First-principles data

compound, space group, system, method, remark, E_pl of the lowest plasmon mode (best-conducting or average polarization) [eV]
tetragonal Ga10Sc11, "I4/mmm, No. 139", -, "r2SCAN, for the best-conducting or the mean polarisation", above a zero of ε1 at 0.63 eV that is too damped to count, 14.21
Na2PdP, Cmcm, "wavelength: 633, thickness: 10", "PBEsol, for the best-conducting or the mean polarisation", above a zero of ε1 at 1.30 eV that is too damped to count, 5.06
tetragonal SnIn2Y, "P4/mmm, No. 123", -, "r2SCAN, for the best-conducting or the mean polarisation", -, 12.72
tetragonal ThGeTe, "I4/mmm, No. 139", -, "r2SCAN+rVV10, for the best-conducting or the mean polarisation", -, 1.22
orthorhombic Al3Zn3Ti2, "Pmmm, No. 47", -, "r2SCAN+rVV10, for the best-conducting or the mean polarisation", above a zero of ε1 at 0.99 eV that is too damped to count, 15.97
cubic In2Zr6N, "Fm-3m, No. 225", -, "r2SCAN, for the best-conducting or the mean polarisation", above a zero of ε1 at 0.28 eV that is too damped to count, 14.99
cubic Ru3Ge7, "Im-3m, No. 229", "wavelength: 555, thickness: 200", "PBEsol, for the best-conducting or the mean polarisation", above a zero of ε1 at 1.58 eV that is too damped to count, 19.15
HfZnAl2, P4/mmm, -, "r2SCAN+rVV10, for the best-conducting or the mean polarisation", above a zero of ε1 at 1.24 eV that is too damped to count, 16.45
InSnBi, Pnma, -, "r2SCAN+rVV10, for the best-conducting or the mean polarisation", -, 12.59
Ta4Tc, I4/m, -, "r2SCAN, for the best-conducting or the mean polarisation", above a zero of ε1 at 2.07 eV that is too damped to count, 9.81
orthorhombic Rh5V3, "Amm2, No. 38", -, "r2SCAN, for the best-conducting or the mean polarisation", above a zero of ε1 at 0.55 eV that is too damped to count, 10.17
Th2SI2, R-3m, -, "r2SCAN, for the best-conducting or the mean polarisation", above a zero of ε1 at 2.14 eV that is too damped to count, 15.96
CaNi2Ge2, I4/mmm, "wavelength: 633, thickness: 10", "PBEsol, for the best-conducting or the mean polarisation", above a zero of ε1 at 2.11 eV that is too damped to count, 15.50
Sc3Ge4, Cmcm, -, "r2SCAN, for the best-conducting or the mean polarisation", above a zero of ε1 at 0.65 eV that is too damped to count, 16.42
monoclinic Ti4CoSe8, "C2/m, No. 12", "wavelength: 633, thickness: 10", "r2SCAN, for the best-conducting or the mean polarisation", above a zero of ε1 at 0.44 eV that is too damped to count, 19.99
gamma-MoC, -, -, "r2SCAN, for the best-conducting or the mean polarisation", above a zero of ε1 at 0.84 eV that is too damped to count, 14.92
rhombohedral Co4Mn3Si, "R-3m, No. 166", -, "r2SCAN, for the best-conducting or the mean polarisation", above a zero of ε1 at 1.38 eV that is too damped to count, 17.53
tetragonal Ga2Rh2Ba, "I4/mmm, No. 139", -, "r2SCAN, for the best-conducting or the mean polarisation", above a zero of ε1 at 0.40 eV that is too damped to count, 11.76
cubic Zr8C4N3, "P4332, No. 212", -, "r2SCAN+rVV10, for the best-conducting or the mean polarisation", above a zero of ε1 at 2.29 eV that is too damped to count, 16.49
hexagonal RhMg2Ge, "P63/mmc, No. 194", -, "r2SCAN, for the best-conducting or the mean polarisation", above a zero of ε1 at 3.16 eV that is too damped to count, 15.60
Ta2S, C2/m, -, "r2SCAN, for the best-conducting or the mean polarisation", above a zero of ε1 at 2.76 eV that is too damped to count, 22.40
Nb4CoSi, P4/mcc, -, "r2SCAN, for the best-conducting or the mean polarisation", above a zero of ε1 at 0.60 eV that is too damped to count, 19.67
4H-NbSe2, -, -, "r2SCAN+rVV10, for the best-conducting or the mean polarisation", above a zero of ε1 at 0.43 eV that is too damped to count, 20.70
orthorhombic Pd2CsSb, "Pmmn, No. 59", -, "r2SCAN+rVV10, for the best-conducting or the mean polarisation", above a zero of ε1 at 1.54 eV that is too damped to count, 3.43